DFT results

## GeSi5C5Sn [P3m1], at 20 GPa
PET-MAD-S 1.6 (machine-learned potential) results
volume: 11.5 Å³ per atom

## trigonal Ca2MgSe3 [P-3m1, no. 164], cell parameters taken from Ca2MgS3
MN12-SX results
calculated band gap: 3.01 eV

## BaLaV2O5 [P4/mmm]
DFT (r2SCAN) results
volume: 13.4 Å³ per atom

## Ba4Au4BiSb3 [P-43m]
r²SCAN+SOC results
volume: 32.6 Å³ per atom